Calculated properties

strontium bismuth tantalum oxide Sr₂BiTaO₆ (Pmm2, No. 25)
functional: rev-vdW-DF2
volume: 16.8 Å³/atom